First-principles data

formula, space group, system, theory, result
TaWS2Se2, P3m1, "neutral Se vacancy (next to 3 Ta), 24-atom cell", rVV10, density of states within about 0.4 eV of the Fermi level 0.222 states/eV per atom
TaWSi4 (1 0 0), C2/m, t_film = 16.0 Å, DFT-PBEsol, surface energy 2.46 J/m2